{"compound": "1L-ZrS3 in contact with Zn(10-10)", "method": "r2SCAN+rVV10", "VL shift on addition of the two-dimensional layer [eV]": 0.368}
{"compound": "1L-SnSe in contact with Zn(10-10)", "method": "r2SCAN+rVV10", "VL shift on addition of the two-dimensional layer [eV]": -0.204}